Simulation summary

| compound | space group | functional | remark | result |
|---|---|---|---|---|
| Zn<sub>2</sub>AgZr | Fm-3m | r2SCAN-L | - | calculated band gap 0.00 eV |
| Ti<sub>2</sub>PbCaO<sub>6</sub> | Pmm2 | mBJ | doubtful | conduction-band effective mass 1.20 mₑ |
| W<sub>3</sub>PN<sub>2</sub> | R32 | RPA@r2SCAN | doubtful: the cell and its end members may not have kept one structure | mixing enthalpy with respect to P-6m2 WN and P-6m2 WP 267.7 meV per atom |
| Zn<sub>2</sub>NiRh | Fm-3m | PET-OMat-S (machine-learned potential) | - | mean atomic volume 13.0 Å³/atom |